Computed values

| Compound | Symmetry | Theory | Volume at 300 K with vibrations by a learned potential [Å³ per atom] |
|---|---|---|---|
| Pd₃Au₅ | P6̄m2, no. 187 | a learned potential, at 300 K with vibrations, on a structure that the potential relaxed and DFT didn't | 16.08 |